r2SCAN+rVV10 gives TaNb2VTe8 [R3m] a bulk modulus B of 34 GPa.
r²SCAN predicts that MnCu5Ge2 [P4/mmm] has a bulk modulus B of 127 GPa.